Computed values

Within HSE06, interstitial H in amorphous InGaZnO4 of low density (4.75 g/cm³) (168-atom sample no. 2, Fermi level at the conduction band minimum, against ½H2) (remark: a learned potential made the glass; the activation energy is too high, to judge by measurements) is found to have a ΔE_f(min) + ΔE_m(long-range) for charge state +1 of 0.66 eV.